* L12 HfIr3(110) deposited on cubic zinc sulfide (110): r2SCAN+rVV10 with HSE06 band edges (remark: this method failed a lab check: a barrier's change between two metals on one substrate) electron barrier 1.37 eV, hole barrier 2.03 eV